| crystal | symmetry | system | theory | remark | energy relative to the Cm structure [meV/atom] |
|---|---|---|---|---|---|
| SiC | P63/mmc | - | r²SCAN+D3(BJ) | doubtful: it includes the strain energy of another functional's geometry | 521.8 |
| ordered Mg0.5Zn0.5O | R-3m, rhombohedral | - | r²SCAN+D4 | doubtful: it includes the strain energy of another functional's geometry | -14.05 |
| BAlN2 | P3m1, trigonal | - | DFT (PBEsol) | - | 41.96 |
| orthorhombic LaYO3 | Pnma, orthorhombic | starting from the orthorhombic Pnma phase | MACE-MPA-0 (machine-learned potential) | - | -19.61 |
| ZnSiO3 | Ibam, orthorhombic | - | DFT (PBE) | doubtful: it includes the strain energy of another functional's geometry | -284.9 |
| titanium vanadium oxide (TiVO4) | I-4m2, tetragonal | - | revTPSS | doubtful: it includes the strain energy of another functional's geometry | 26.55 |
| SiO2 | I4_1/amd, tetragonal | - | BKS (force field) | doubtful | -255.1 |
| CuPt-ordered In0.5Ga0.5As | R3m, rhombohedral | - | DFT-LDA | - | 15.04 |
| Bi2SeTe2 | R3m, rhombohedral | - | PET-OMat-S (machine-learned potential) | doubtful: it includes the strain energy of another functional's geometry | -75.11 |
| CoCu | Pm-3m | - | DFT (PBE) | doubtful: it includes the strain energy of another functional's geometry | 136.6 |
| Zn2SSe | P-4m2 | - | Stillinger-Weber (force field) | - | 1.52 |
| SiGe | P63/mmc | - | revPBE | doubtful: it includes the strain energy of another functional's geometry | 353.4 |
| Cu-Zr compound CuZr | R-3m, rhombohedral | - | DFT-LDA | doubtful: it includes the strain energy of another functional's geometry | 339.6 |
| GaAlN2 | P3m1 | - | DFT (PBEsol) | - | 2.12 |
| zinc-blende Si0.5Sn0.5 | - | - | r²SCAN+rVV10 | - | 29.65 |
| ordered In0.5Al0.5Sb | R3m, rhombohedral | - | PET-OMAD-S+D3(BJ) (machine-learned potential) | - | 2.84 |
| lithium silver fluoride (LiAgF2) | C2/m, monoclinic | - | DFT (PBEsol) | - | -57.32 |
| ilmenite-type ZnSnO3 | - | - | rigid-ion Morse (force field) | - | -160.4 |
| sodium lanthanum zirconium oxide (NaLaZr2O6) | Fm-3m, cubic | - | SevenNet-0 (machine-learned potential) | - | 103.8 |
| orthorhombic CdSnO3 | - | - | PBE+D3(BJ) | - | -93.17 |
| tin silicide (SnSi2) | P6/mmm, hexagonal | - | PET-OMat-S (machine-learned potential) | - | 264.4 |
| HfCu | R-3m | - | DFT (PBE) | doubtful: it includes the strain energy of another functional's geometry | 284.4 |
| ordered CdSe0.5Te0.5 | P-4m2, tetragonal | - | DFT (PBE) | doubtful: it includes the strain energy of another functional's geometry | -3.34 |
| ordered In0.5Al0.5N | Pna2_1, orthorhombic | - | LAK | doubtful: it includes the strain energy of another functional's geometry | -80.05 |
| MgZn2O3 | P-3m1 | - | SevenNet-l3i5 (machine-learned potential) | - | 61.59 |